Sr3CaZr4O12 [P-42m] by rigid-ion Morse (force field) (remark: doubtful: the cell and its end members may not have kept one structure) -> E_mix (ref. SrZrO3 and CaZrO3, both I4/mcm) 4.225 meV/atom